First-principles data

compound & system & functional & remark & result \\
\hline
CH₂ adsorbate on a distorted, bare cubic TaN(100) slab & coverage 0.65 × 10¹⁴ cm⁻², molecular state & r²SCAN+rVV10 & the thin slab distorts; the surface is metastable, as it has a lower form & closest bonding distance of adsorbate C to surface Ta 2.22 Å; largest-magnitude change in C-H bond length on adsorption (signed) 0.017 Å \\
aniline adsorbed on bare Ta(110) & coverage 0.81 per nm², intact & vdW-DF2 & - & closest bonding distance of adsorbate C to surface Ta 2.43 Å \\